Computed values

Task: estimate the rev-vdW-DF2 result for TiBr on (131)-oriented C54 TiSi2 with a mixed Si/Ti terminating layer (crystal axes chosen so that a < b < c).
Answer: shortest bond from adsorbate Ti to surface Si 2.31 Å, shortest bond from adsorbate Ti to surface Ti 2.89 Å, shortest bond from adsorbate Br to surface Ti 2.62 Å and Ti-Br bond length within the adsorbate 2.58 Å